DFT results

* the reaction Ir(acac)(CO)* → Ir(CO)* + acac* on Ir(211), acac: acetylacetonate: r2SCAN+rVV10//rev-vdW-DF2 (remark: the same calculation in rev-vdW-DF2 missed its lab check; the barrier may be too low, as DFT didn't follow the whole path) transition-state energy relative to the adsorbed reactant 0.46 eV
* nitrided SiO2 layer on (110)-oriented Si, Si atom (bonded to 1 O at 1.62 Å, 1 N at 1.75 Å and 2 Si at 2.30 to 2.38 Å; 1.8 Å from the defect's centre; 0.8 Å into the Si from the interface) at an N dangling bond (backed by two Si) (charge 0; spin moment 1 μB; 0.2 Å into the Si from the interface) in a stack: PBEsol ΔSCF on HSE06 geometries (remark: atoms' shifts narrowly missed their lab check; one small model of the interface; the defect has rebonded away from its first site; the frozen core made Si's shifts 12% too large in test molecules) Si 2p binding-energy shift excluding final-state screening, vs. the same atom with no defect 0.52 eV, Si 2p ΔBE, final-state part (with defect minus without, same atom) 0.19 eV
* gas-phase dissociative ionization e⁻ + tBuOH → CH3C(CH2)(CH3)OH + H⁺ + 2 e⁻, parent molecule: tert-butanol: B2GP-PLYP-D3(BJ)//ωB97X-D3(BJ) (remark: this method's mean absolute error is over its lab check's limit) thermochemical reaction threshold ΔE(0 K) 17.83 eV
* *CHCCH → *CHCC + *H over Mo(321): harmonic transition-state theory on rev-vdW-DF2 (remark: this method missed its lab check on barriers) log10 of the rate constant of the forward reaction in s⁻¹ at 200 °C 7.6, log10 of the rate constant of the forward reaction in s⁻¹ at 300 °C 8.7, log10 of the rate constant of the forward reaction in s⁻¹ at 400 °C 9.4, log10 of the site-normalized backward rate constant in s⁻¹ at unit coverages, 300 °C 3.4
* amorphous In-Ga-Zn oxide (In:Ga:Zn = 3:1:1), In atom (neighbours O at 2.08, 2.08, 2.11, 2.28, 2.37 and 2.60 Å; nearest metal Zn at 3.09 Å; 4.84 Å from the defect) at an O vacancy (charge +1; the missing O was bonded to 2 In and 1 Ga; nearest metals Ga at 1.8 Å, In at 2.0 Å, In at 2.9 Å, In at 3.3 Å and Zn at 3.3 Å): DFT-r2SCAN (remark: a learned potential made the glass; this form is never the stable one in HSE06) site-projected s spin magnetisation (PAW sphere) 0.005 electrons, p-orbital spin population in the atom's PAW sphere 0.001 electrons, d-projected spin population within the atomic PAW sphere 0.000 electrons
* amorphous multicomponent oxide with In, Ga and Zn cations in a mole ratio of 1:1:2, O atom (neighbours Ga at 1.81 Å (which has 4 O), Zn at 1.95 Å (4 O), In at 2.06 Å (4 O); 2.77 Å from the defect) at an O vacancy holding one H (charge 0; as H on metal; the missing O was bonded to 2 Ga and 1 Zn; nearest metals In at 1.9 Å, Zn at 2.2 Å, Ga at 2.7 Å, In at 3.0 Å and Ga at 3.1 Å): HSE06 on r2SCAN geometries (remark: not checked against measurements; a learned potential made the glass; it may ionize in a larger cell; this form is never the stable one in HSE06) one-third of the trace of the ¹⁷O hyperfine tensor -70.4 MHz, smallest-magnitude principal value of the ¹⁷O hyperfine tensor -56.1 MHz, ¹⁷O HFC tensor principal value of intermediate magnitude -56.4 MHz, largest-magnitude principal value of the ¹⁷O hyperfine tensor -98.8 MHz
* O3 adsorbed on θ-TaN(0001), with a full layer of NH in the places of the next N, coverage 1.12 per nm², reacted: split into O (on Ta) and O2H (with H from the surface, on Ta), 1 O-O bond opened: r2SCAN+rVV10 (remark: not checked against measurements; an idealized termination; other products may be lower) E_ads for reactive adsorption from the gas phase (negative if exothermic) -5.47 eV
* OH-terminated amorphous Al2O3 (7.2 OH nm⁻²), W(CO)6 adsorbed on a full inhibitor layer of aniline (bound by aniline + OH* → C6H6N* + H2O; 4.5 per nm²), less one molecule per cell,, A = 1.11 nm², P = 10 Pa: transition-state theory on optB88-vdW//r2SCAN+rVV10 (remark: not checked against measurements; one patch of a glass that a learned potential made; the slab has a lower form; with estimated vibrations) log10 of the equilibrium fractional coverage of the molecular (non-dissociated) precursor state at 250 °C, ignoring its reactions -7.5